Computed values

Sn₂BiNbO₆ (tin bismuth niobium oxide) [Amm2]
functional: PBEsol
static dielectric constant ε0: 41.7

zinc-blende beryllium selenide [F4̄3m]
functional: LDA
static dielectric constant ε0: 7.6

CdHgBe2S4 [P3m1]
functional: r2SCAN
static dielectric constant ε0: 10.8

CdZnS₂ (cadmium zinc sulfide) [P4̄m2], at 4.5 gigapascals
functional: r2SCAN
static dielectric constant ε0: 8.3

CeO2 [P42/mnm]
functional: r2SCAN
static dielectric constant ε0: 26.5
observed: CeO2 (Fm-3m): static permittivity 26 (bulk)

wurtzite boron nitride, +3% [112̄0] uniaxial strain, lateral dimensions fixed
functional: PBEsol
static dielectric constant ε0: 7.0
observed: unstrained BN (cubic): static permittivity 7.1 (polycrystal, 298 K, hot-pressed compact of crystallites, infrared reflectivity oscillator analysis)

strontium titanium trioxide [R3m]
functional: PBE
static dielectric constant ε0: 116.6
observed: SrTiO3 (cubic, Pm-3m): static permittivity 300

Ba2F2ClI [P4mm], +0.5% uniaxial strain along [110]
functional: PBEsol
static dielectric constant ε0: 9.2

ScInN2 [R-3m], +1% biaxial strain in the (0001) plane, other dimensions held
functional: PBE
static dielectric constant ε0: 53.9

Zn₂SeS [P3m1], -2% [112̄0] uniaxial strain
functional: PBEsol
static dielectric constant ε0: 9.4

SnSiO₄ [Cmmm], (001) in-plane biaxial strain of +1%
functional: PBEsol
static dielectric constant ε0: 13.1

GaAl₂P₃ (gallium aluminum phosphide) [P3m1], in the GaAl₂As₃ lattice
functional: PBE
remark: doubtful
static dielectric constant ε0: 12.8

anatase-type zirconium(IV) oxide, (001) in-plane biaxial strain of +1%
functional: r2SCAN
static dielectric constant ε0: 16.2
observed: unstrained ZrO2 (phase not stated): static permittivity 25 (approximate value)

B3AsSb2 [I-4m2]
functional: PBEsol
remark: doubtful
static dielectric constant ε0: 11.6

GaAlN2 [Pm]
functional: PBE
static dielectric constant ε0: 9.7

hafnium(IV) oxide [P4₂/nmc], +1% [001] uniaxial strain
functional: PBEsol
static dielectric constant ε0: 71.3
observed: unstrained HfO2 (phase not stated): static permittivity 25 (bulk value)

AuAl₅S₈ (gold aluminum sulfide) [F4̄3m]
functional: PBE
remark: doubtful
static dielectric constant ε0: 12.5

wurtzite AlN [P63mc], +1.6% biaxial strain in the (10-10) plane
functional: LDA
static dielectric constant ε0: 8.6
observed: unstrained AlN (wurtzite, P63mc): static permittivity 9 (at 1 MHz)

MgZnO₂ (magnesium zinc oxide) [R3̄m]
functional: PBE
static dielectric constant ε0: 18.2

SrHfO3 [P4/mbm]
functional: PBEsol
static dielectric constant ε0: 65.5
observed: SrHfO3 (Pnma): static permittivity 19 (approximate value)

lutetium oxide iodide [P4/nmm], (001) in-plane biaxial strain of -2%
functional: PBE+D3(BJ)
static dielectric constant ε0: 12.6

KSrCO₃F [P6̄m2]
functional: PBEsol
static dielectric constant ε0: 13.2

Ca4Bi2O [I4/mmm], -1.5% uniaxial strain along [001]
functional: PBEsol
remark: doubtful
static dielectric constant ε0: 25.6

CdZnSe2 [P3m1]
functional: PBE
remark: doubtful
static dielectric constant ε0: 11.7